Computed values

| crystal | space group | system | theory | remark | density of states within about 0.4 eV of the Fermi level [states/eV per atom] |
|---|---|---|---|---|---|
| orthorhombic silver tantalum sulfide (AgTaS3) | Cmcm, orthorhombic | substitutional Au impurity at the Ag site, site fraction 1/6 | HSE06 | doubtful: the average over energy may be far from the value at the Fermi level itself, and can even change the other way | 0.011 |